Calculated properties

Formula  System  Theory  Remark  Result
β-silicon nitride  vanadium-for-silicon substitution, total magnetic moment 0 μB for q = +1 and 1 μB for q = 0  DD-r2SCAN  -  mass-weighted lattice relaxation ΔQ between the +1 and 0 charge states 0.78 amu^½ Å; peak atomic displacement for the +1/0 charge-state pair 0.07 Å
Si (silicon)  gold interstitial, spin state with total moment 1 μB for defect charge 0 and 0 μB for defect charge -1, metastable form of the defect at charge 0  DD-r2SCAN  one charge is never the lowest (negative U)  mass-weighted lattice relaxation ΔQ between the 0 and -1 charge states 24.22 amu^½ Å; peak atomic displacement for the 0/-1 charge-state pair 1.62 Å